DFT results

With r2SCAN+SOC, we obtain for Pb_Si in Al2CaSi2 in P63/mmc (sublattice concentration 1/12) a density of states N(E) averaged over approximately EF ± 0.4 eV of 0.158 states/eV per atom.

With PBEsol, we obtain for C_N (next to 3 Hf and 3 Sc) in HfSc2N3 in P-3m1 (sublattice concentration 1/12) a density of states N(E) averaged over approximately EF ± 0.4 eV of 0.156 states/eV per atom.

Calculations on V_Pd (q = 0) (next to 4 Ge, 4 Ni, 4 Pd and 1 Si) in Ni2Pd2GeSi in P4mm (periodic cell with 24 atoms) with HSE12 yield a density of states N(E) averaged over approximately EF ± 0.4 eV of 0.155 states/eV per atom.

Calculations on As_S (site 5 of 8) in V3MoS8 in P1 (sublattice concentration 1/16) with optPBE-vdW yield a density of states N(E) averaged over approximately EF ± 0.4 eV of 0.576 states/eV per atom, a spin polarization near EF of 0.51 %, a net spin magnetic moment per cell of 3.6 μB and a largest on-site spin moment of 0.898 μB.